[DFT (r2SCAN)] wurtzite gallium nitride, pair made of a nitrogen vacancy defect and a phosphorus dopant on a nitrogen site, charge -1, atom: P with 4 Ga at 2.22 to 2.29 Å, part of the defect: Bader charge of P (ground state) = -1.04 e
[DD-r²SCAN] monoclinic ZrO2 (P21/c), Hg on Zr's site, net spin 1 μB at charge -1 and 0 μB at charge -2 (remark: one charge is never the lowest (negative U)): transition level above valence band (-1/-2) = 1.69 eV, transition level below conduction band (-1/-2) = 4.32 eV
[r²SCAN ΔSCF] alpha-alumina (R-3c, #167), pair made of hydrogen in an interstitial position and an aluminum vacancy defect, charge -2, atom: O with 3 Al at 1.77 to 1.85 Å, 2.0 Å from the defect (remark: such values missed their lab check): core-level O 1s binding-energy shift (relative to the perfect crystal) = -2.00 eV, initial-state part of the O 1s shift (relative to the perfect crystal) = -2.07 eV, final-state (screening) part of the O 1s shift (relative to the perfect crystal) = 0.07 eV
[r²SCAN+rVV10] clean (0001) surface of ruthenium, full inhibitor layer of CF3C2H4SH (bound by CF3C2H4SH → C3H4SF3* + ½ H2), 1.57 nm² cell, 5.7 molecules per nm²: mean length of the S-Ru bonds to the surface = 2.38 Å, mean Bader charge of a molecule's largest adsorbed fragment = -0.35 e, change in the cell's dipole moment from the uninhibited surface (positive if its positive end points outward) = -0.13 e Å